Within r2SCAN+rVV10//rev-vdW-DF2, the reaction Ru(hfac)2(CO)2* → Ru(hfac)2(CO)* + CO* on Ru(0001) precovered with 3.8 CO per nm² (1.59 nm² cell, hfac: hexafluoroacetylacetonate) (remark: the same calculation in rev-vdW-DF2 missed its lab check on clean surfaces' barriers; any barrier to entering the layer is left out) is found to have a transition-state level on the energy profile, with the gas-phase reactant as zero of -3.72 eV.
Within r2SCAN+rVV10//rev-vdW-DF2, the reaction Rh(hfac)(CO)2* → Rh(CO)2* + hfac* on Rh(111) precovered with 10.2 Si per nm² (1.57 nm² cell, hfac: hexafluoroacetylacetonate) (remark: the same calculation in rev-vdW-DF2 missed its lab check on clean surfaces' barriers; the slab's lower magnetic state isn't used) is found to have a transition-state level on the energy profile, with the gas-phase reactant as zero of -3.56 eV.